Simulation summary

Task: estimate the HISS result for a (0 1 0)-oriented surface of ordered Hf0.5Ti0.5Ni (P2_1/m) (film thickness 9.9 Å).
Answer: theoretical band gap 0.00 eV

Q: What does hybrid DFT (HSE06) give for Ti substituting for Mo (site 2 of 2) in Zn3Mo2O9 (P21/m) (1 in 4)?
A: The theoretical widest gap near the Fermi level is 2.774 eV, the theoretical gap between filled and empty levels is 0.527 eV, the net spin moment of the cell is 2 μB and the largest spin moment on one atom is 0.647 μB.